C2BiO3 [C2/m], -1.6% equibiaxial strain in (100)
functional: HSE06+D3
first-shell Bi bond distance (max.): 2.367 Å
relative change in the (100) interplanar spacing: 1.396 %

lithium aluminate (LiAlO2) [I-42d]
functional: CAM-B3LYP
calculated electronic band gap: 10.35 eV

Sc2AlSiGe [Imm2]
functional: DFT-PBEsol
formation energy per atom: -0.74 eV/atom

Ni3AgN [Pm-3m]
functional: LDA (VWN)
magnetic moment: 0.00 μB per atom

K2VCl3F [Immm]
functional: DFT-PBEsol
remark: not the ground state
lowest q = 0 optical phonon frequency ν_opt (minus sign if imaginary): 59.76 cm^-1

CaSbO2Cl [P2_1/m]
functional: evGW@r2SCAN
calculated minimum direct band gap: 6.094 eV

Sr2AgCd [Amm2]
functional: DFT-PBEsol
bulk modulus B: 29 GPa

In2GaAl2As5 [R3m], under 1 GPa pressure
functional: B1WC
calculated electronic band gap: 1.05 eV